{"compound": "CrSnS2", "space_group": "R-3m", "method": "AM05", "remark": "not the ground state; doubtful: it includes the strain energy of another functional's geometry", "energy of formation [eV/atom]": -0.45}